Computed values

trigonal Ta₄Nb₂C₃ [P3m1, No. 156], P substitutional on C (P_C) (site 1 of 3), substituted fraction x = 1/12
functional: MS-B86bl
remark: doubtful: it includes the strain energy of another functional's geometry
energy of substitution: 2.08 eV

cubic UNi₄Al [F4̄3m, No. 216], In substitutional on Al (In_Al), substituted fraction x = 1/4
functional: DFT-HSE06
energy of substitution: 0.68 eV

tetragonal Ca₂PdNi₃As₄ [P4̄m2, No. 115], Au substitutional on Pd (Au_Pd), substituted fraction x = 1/4
functional: DFT-PBEsol
energy of substitution: 0.78 eV

rhombohedral TiMoC₂ [R3̄m, No. 166], vanadium substitutional on Mo, substituted fraction x = 1/7
functional: DFT-PBEsol
energy of substitution: -0.87 eV

monoclinic magnesium metavanadate [C2/c, No. 15], In substitutional on Mg (In_Mg), substituted fraction x = 1/4
functional: r2SCAN+D3(BJ)
energy of substitution: 3.26 eV

orthorhombic ordered GaP₀.₁₂₅As₀.₆₂₅Sb₀.₂₅ [Pmm2, No. 25], Ge substitutional on As (Ge_As) (site 2 of 3), substituted fraction x = 1/10
functional: DFT (LDA)
remark: doubtful: it includes the strain energy of another functional's geometry
energy of substitution: 0.96 eV

SrAl2Ge2O8 [P-3], N substituting for O (2-fold site), 1 in 24
functional: DFT-HSE06
remark: doubtful: it includes the strain energy of another functional's geometry
energy of substitution: 5.31 eV

In6N3PAs2 [Cm], O substituting for N (site 2 of 3), 1 in 9
functional: r2SCAN+D3(BJ)-ATM
remark: doubtful: it includes the strain energy of another functional's geometry
energy of substitution: -2.46 eV

hexagonal HfPtAl [P6̄2c, No. 190], Au substitutional on Pt (Au_Pt) (9-fold site), substituted fraction x = 1/12
functional: rVV10
remark: doubtful: it includes the strain energy of another functional's geometry
energy of substitution: 1.44 eV

β-mercury tetraborate, Al substitutional on Hg (Al_Hg), substituted fraction x = 1/4
functional: DFT-r2SCAN
energy of substitution: -3.48 eV

ordered In₀.₅Ga₀.₅Te, Ni substitutional on In (Ni_In) in a sheet, substituted fraction x = 1/9
functional: DFT-r2SCAN
remark: doubtful
energy of substitution: 1.84 eV

rock salt tin monotelluride [Fm3̄m, No. 225], Cl substitutional on Te (Cl_Te), substituted fraction x = 1/16
functional: DFT-PBEsol
energy of substitution: -0.08 eV